crystal	space group	functional	remark	dissociation barrier of adsorbed H2 (MLIP, on MLIP-relaxed structures) [eV]	transition-state energy E_TS for dissociative adsorption of H2 (ML force field for both relaxation and energies) [eV]	H2 dissociation final-state energy E_FS (adjacent fragments, ML potential energies and geometries) [eV]
(001) Hf2Ge3Sb surface	No. 63	PET-MAD, on structures that it relaxed and DFT didn't	on (001), nearest to Hf	0.39	-0.01	-1.13